First-principles data

crystal & space group & system & functional & result & experiment \\
\hline
Al2 Ba1 O6 Sn1 & No. 123 & - & SevenNet-0 (machine-learned potential) & elastic tensor component C44 41.24 GPa; VRH Poisson's ratio 0.419 & - \\
CdIn2Se4 & P-42m & on the lattice of MgIn2Se4 & PET-OMat-S (machine-learned potential) & elastic tensor component C44 19.55 GPa; VRH Poisson's ratio 0.301; longitudinal wave velocity of the polycrystalline aggregate 3.117 km s⁻¹; polycrystalline transverse sound velocity 1.663 km s⁻¹; Debye temperature from elastic constants 178.9 K & - \\
Au1 C2 Ge1 Mo4 & No. 187 & - & SevenNet-0 (machine-learned potential) & elastic tensor component C44 53.48 GPa; VRH Poisson's ratio 0.335; longitudinal wave velocity of the polycrystalline aggregate 4.815 km s⁻¹; polycrystalline transverse sound velocity 2.399 km s⁻¹; Debye temperature from elastic constants 335.1 K & - \\
Ag1 Co8 Ni1 & No. 156 & - & EAM (force field) & elastic tensor component C44 52.84 GPa; VRH Poisson's ratio 0.345; longitudinal wave velocity of the polycrystalline aggregate 5.181 km s⁻¹; polycrystalline transverse sound velocity 2.518 km s⁻¹; Debye temperature from elastic constants 370.1 K & - \\
KYZnCl6 & P312 & - & PET-OMat-S (machine-learned potential) & elastic tensor component C44 5.57 GPa; VRH Poisson's ratio 0.323; longitudinal wave velocity of the polycrystalline aggregate 3.120 km s⁻¹; polycrystalline transverse sound velocity 1.595 km s⁻¹; Debye temperature from elastic constants 170.6 K & - \\
rock-salt gallium monotelluride & No. 225 & - & LDA & elastic tensor component C44 17.79 GPa; VRH Poisson's ratio 0.321; longitudinal wave velocity of the polycrystalline aggregate 3.721 km s⁻¹; polycrystalline transverse sound velocity 1.911 km s⁻¹; Debye temperature from elastic constants 221.8 K & GaTe (monoclinic, C2/m): Debye temperature = 158 K \\
ordered Cd0.25Hg0.75S & No. 160 & - & Stillinger-Weber (force field) & elastic tensor component C44 25.09 GPa; VRH Poisson's ratio 0.316; longitudinal wave velocity of the polycrystalline aggregate 3.859 km s⁻¹; polycrystalline transverse sound velocity 2.003 km s⁻¹; Debye temperature from elastic constants 228.0 K & - \\
Sc4Ag2ZnAl & R-3m & - & PET-OMat-S (machine-learned potential) & elastic tensor component C44 28.36 GPa; VRH Poisson's ratio 0.314; longitudinal wave velocity of the polycrystalline aggregate 4.829 km s⁻¹; polycrystalline transverse sound velocity 2.514 km s⁻¹; Debye temperature from elastic constants 309.0 K & - \\